DFT results

HSE06+D3(BJ) run on rhombohedral YAuTe2 [#160], lattice parameters set to AgYTe2 values finished: lowest zone-center optical phonon frequency (negative if imaginary) = 13.67 cm⁻¹
hybrid DFT (HSE06) run on tetragonal AuNi2Si [#123], lattice parameters set to Ni2AuGa values finished: spin polarization near the Fermi level = 21.33 %